Computed values

Formula  Case  Theory  Remark  Smallest bonded Zr–O distance [Å]  Maximum bond distance r_max(Zr–O) [Å]  Zr(surface)-O(adsorbate) bond distance [Å]
monoclinic ZrO2(-111) hydroxylated to 4.5 bridged OH groups/nm²  surface Zr atom (bonded to 6 O, and to O of the adsorbate; 1.5 Å below the adsorbate-free surface's top heavy atom) beside the adsorbed product of the step O-Zr(NEtMe)3* + H2O → O-Zr(NEtMe)2(OH)* + HNEtMe (earlier: Zr(NEtMe)4 binds at O-H and loses NEtMe as HNEtMe), coverage = 0.75/nm2  r²SCAN+rVV10  the product may have lower forms  2.06  2.29  2.25